First-principles data

1. SrPtSi₃ [I4mm], at 5 GPa: DFT-HSE06 volume 17.6 Å3/atom
2. V₅Pd [Cmmm], at 1.5 GPa: DFT-PBEsol volume 13.1 Å3/atom